Formula & Space group & Case & Method & Result \\
\hline
Ba$_6$Se$_4$S & C2/m, #12 & biaxially strained by +2% in the (100) plane & DFT (PBEsol) & computed E$_g$ 0.00 eV \\
Ti$_3$V$_3$MoCo & Fmmm, #69 & - & MACE-MPA-0 (machine-learned potential) & frequency of the highest optical mode at Γ in the computed cell 281.9 cm^-1; energy relative to the ordered R$\bar{3}$ structure 5.718 meV atom⁻¹ \\